At the DFT-PBEsol level, SnCdAg₂Se₂Te₂ (space group Fmm2) shows an atomic volume of 29.9 A^3/atom.
At the hybrid DFT (HSE06) level, NiCoBaAs₂ (space group I-4m2) (remark: doubtful: it relaxed to a cell whose proportions differ from the given one's by over 8%) shows a polycrystalline shear wave velocity of 2.407 km s⁻¹ and a Debye characteristic temperature from elastic data of 291.0 K.